Computed values

compound & symmetry & case & method & remark & result \\
\hline
a-In–Ga–Zn–O with cation ratio In:Ga:Zn = 1:1:2 & - & In atom (bonded to 5 O; 2.09 Å from the defect) at an O vacancy (charge +2; the missing O was bonded to 3 In and 1 Zn; nearest metals In at 2.1 Å, In at 2.2 Å, Zn at 2.4 Å, In at 2.8 Å and Zn at 3.5 Å) & r2SCAN meta-GGA & such values missed their lab check, which had only other elements; a learned potential made the glass; includes a lasting rearrangement of the glass & C_Q(¹¹⁵In) 242 MHz; electric-field-gradient (EFG) asymmetry η 0.82 \\
low-density amorphous InGaZnO$_4$ (5.24 g/cm³) & - & O atom (bonded to 1 In and 2 Zn; 3.42 Å from the defect) at an O vacancy (charge +2; the missing O was bonded to 2 In and 2 Zn; nearest metals Zn at 2.3 Å, In at 2.5 Å, Zn at 3.1 Å, Ga at 3.3 Å and In at 3.3 Å) & r2SCAN meta-GGA & not checked against measurements; a learned potential made the glass; without the cell's charged background, about 0.2 eV higher per unit of positive charge; with the core hole its sign may differ & initial-state O 1s core-level binding energy shift relative to the O average in the defect-free film -0.49 eV; initial-state chemical shift of the O 1s XPS binding energy from the same atom's defect-free value 0.25 eV \\
MoF$_5$⁻ formation through loss of neutral OH in DEA to gaseous MoF$_5$(OH) & - & - & PBE0-D3(BJ)//ωB97X-D3(BJ) & not checked against measurements & thermodynamic energy threshold E$_{thr}$ at 0 K -0.44 eV \\
gas-phase reaction GaMe2(NEtMe) → GaMe2 + NEtMe & - & - & a collision-limit estimate on ωB97M-V//PBE0-D3(BJ) & not checked against measurements & log10 k$_∞$ (s⁻¹), upper bound, 200 °C -16.8; log10 k$_∞$ (s⁻¹), upper bound, 300 °C -10.4; log10 k$_∞$ (s⁻¹), upper bound, 400 °C -6.0 \\
SiCl$_4$ on free-standing monolayer MoS$_2$ with 1/16 of the top-layer S atoms removed & - & molecularly adsorbed at 0.72 per nm² & r²SCAN+rVV10 & - & d$_{min}$(Cl_ads···S_surf), nonbonded 3.71 Å; largest change in Si–Cl bond distance upon adsorption 0.005 Å \\
reaction [CH3][N]1[Si]2[N]([CH3])[C]12[CH3]* → cyclo[C(CH3)(NCH3)N(CH3)Si]* on Ir(111) & - & - & harmonic transition-state theory on r²SCAN+rVV10//rev-vdW-DF2 & the same calculation in rev-vdW-DF2 missed its lab check on barriers; only an estimate, as no saddle converged; further bonds break past the saddle & log10(k$_1$/s⁻¹), forward step, T = 200 °C -1.4; log10(k$_1$/s⁻¹), forward step, T = 300 °C 0.7; log10(k$_1$/s⁻¹), forward step, T = 400 °C 2.2; lg(k$_{rev}$/s⁻¹) at 300 °C 7.3 \\
anatase titanium dioxide & I4$_1$/amd & $\mathrm{B_{i}}$, at the chemical-potential limit giving the lowest formation energy, Δμ(B) = -0.57 eV (elemental reference) & r²SCAN with HSE06 band edges + a hydrogenic model with r²SCAN's band mass & a lower state may be missing; not checked against measurements & energy of formation for net charge +2 with the electron chemical potential at the VBM -6.19 eV; energy of formation for net charge +1 with the electron chemical potential at the VBM -2.58 eV; energy of formation for net charge 0 with the electron chemical potential at the VBM 1.05 eV \\
gas-phase dissociation TiCp2Me2 → TiCpMe2 + Cp & - & - & r²SCAN-D4//ωB97X-D3(BJ) & not checked against measurements & bond strength (BDE, 0 K) 3.19 eV \\
surface-chlorinated ($\bar{1}$11)-oriented monoclinic HfO$_2$ carrying 2.3 terminally bound and 6.9 bridge-bonded Cl per nm² & - & bis(cyclopentadienyl)ruthenium adsorbed, A = 1.31 nm² per cell & HSE06-D3(BJ)//r²SCAN+rVV10 & not checked against measurements; includes the strain of a crowded layer & molecular adsorption energy (negative if bound) -0.61 eV \\
alpha-alumina & R$\bar{3}$c & $\mathrm{Co_{i}}$, total magnetic moment 3 μB for q = +2 and 2 μB for q = +1 & HISS & this method missed its lab check & (+2/+1) CTL above the VBM 4.23 eV; (+2/+1) CTL below the CBM 5.22 eV \\
H-transfer step from adsorbed CH$_2$CH to the Cu(111) surface, CH$_2$CH* → CH$_2$C* + H* & - & - & optB88-vdW//rev-vdW-DF2 & not checked against measurements & reaction energy for separately adsorbed reactants and products 0.36 eV \\
second intermediate in the aqueous cleavage of the Si-O bond of Si(OSiH3)(OH)F-OSiH3 (a cluster model of SiO2) by water (helped by H3PO4) & - & 3 further explicit waters, etchant at 1 mol/L, associative path; at this point: adduct & B3LYP-D4/C-PCM & - & Si–O distance to the leaving group 1.785 Å \\
bare (0001) face of ruthenium & - & reaction Hf(NMe2)4 → Hf(NMe2)3* + NMe2* (Hf(NMe2)4 = tetrakis(dimethylamido)hafnium) at a full inhibitor layer of butanethiol (bound by BuSH → C4H9S* + ½ H2; 5.7 per nm²), at a gas pressure of 10 Pa, in a 1.57 nm² simulation cell & transition-state theory on optB88-vdW//r²SCAN+rVV10 & not checked against measurements; a surface atom is drawn up, over an unknown barrier; from a constrained structure, not a true saddle; the final products' energy is unknown; with estimated vibrations & lg(r$_{net}$ / s⁻¹) per site, competing pathways excluded, T = 150 °C -80.9; lg(r$_{net}$ / s⁻¹) per site, competing pathways excluded, T = 250 °C -66.7; lg(r$_{net}$ / s⁻¹) per site, competing pathways excluded, T = 350 °C -57.1 \\
ion-pair production in the gas phase (e + SiFClBrI → SiClBrI⁺ + F⁻ + e) & - & - & PBE0-D3(BJ)//ωB97X-D3(BJ) & not checked against measurements & thermodynamic energy threshold E$_{thr}$ at 0 K 10.49 eV \\
Sr-site-substituted SrTiO$_3$ in the perovskite structure (4 Ba per 8 f.u.) & - & one quasi-random cell, stress-free, space group Cc, pseudocubic axes a ≤ b ≤ c, single domain at 0 K and fixed strain & DFT (PBEsol) & the same calculation in r2SCAN+rVV10 missed its lab check; seems to include a switch that may be irreversible; the cell is polar, so this may be a frozen ferroelectric's response; omits the quantum motion that keeps real SrTiO3 non-polar & ΔD/(ε$_0$ ΔE) along b between E = ±1 MV/cm 266; electric-field-induced polarisation at 1 MV/cm along the stiffer of +b and −b 7.33 μC cm⁻²; charged energy density for a b-axis field of 1 MV/cm with the dielectrically stiffer polarity 3.21 J/cm³; induced polarisation along the b axis at 1 MV/cm (softer polarity) 39.57 μC cm⁻²; energy storage density at 1 MV/cm along b, in the softer direction 4.51 J/cm³ \\
amorphous In-Zn oxide (In:Zn = 1:3) & - & O atom (bonded to 2 In and 2 Zn; 3.29 Å from the defect) at interstitial H (charge -1; as a hydroxyl; nearest metals Zn at 2.4 Å, Zn at 2.5 Å, Zn at 2.6 Å, Zn at 2.6 Å and Zn at 2.7 Å) & r2SCAN meta-GGA & not checked against measurements; a learned potential made the glass; it may ionize in a larger cell; metals trap two of the electrons, and in HSE06 such forms are almost never as stable as charge +1; without the cell's charged background, about 0.2 eV higher per unit of positive charge; with the core hole its sign may differ & initial-state O 1s core-level binding energy shift relative to the O average in the defect-free film -0.05 eV; initial-state chemical shift of the O 1s XPS binding energy from the same atom's defect-free value 0.01 eV \\